First-principles data

An interstitial H atom neighboring an interstitial N atom in monoclinic HfO2 (P21/c) (charge 0, C1 symmetry, atom: the defect's H, with 1 N and 3 Hf as neighbours) was studied in r2SCAN, where its largest principal self-force constant with all other atoms frozen equals 40.1 eV/Å², its second-largest eigenvalue of the single-atom Hessian (all other atoms frozen) equals 7.25 eV/Å², its lowest eigenvalue of the single-atom Hessian (all other atoms frozen) equals 3.48 eV/Å² and its decrease in harmonic zero-point energy on replacing hydrogen with deuterium equals 100 meV.

Within r2SCAN+rVV10, the reaction O-H* + Ru(tmm)(CO)3 → O-Ru(CO)3(tmm·H)* (Ru(tmm)(CO)3 = tricarbonyl(trimethylenemethane)ruthenium) at a full inhibitor layer of 2,2,6,6-tetramethyl-3,5-heptanedione (enol) (bound by Hthd + OH* → C11H19O2* + H2O; 1.4 per nm²), less one molecule per cell, on a-SiO2 slab with 4.1 surface OH per nm² (1.45 nm² cell) (remark: one patch of a glass that a learned potential made; the slab has a lower form) is found to have a QTAIM charge of the reacting O atom at the transition state of -1.52 e, a QTAIM charge of the reacting H atom at the transition state of 0.27 e, a QTAIM charge of the reacting Ru atom at the transition state of 0.96 e and a QTAIM charge of the reacting C atom at the transition state of -0.20 e.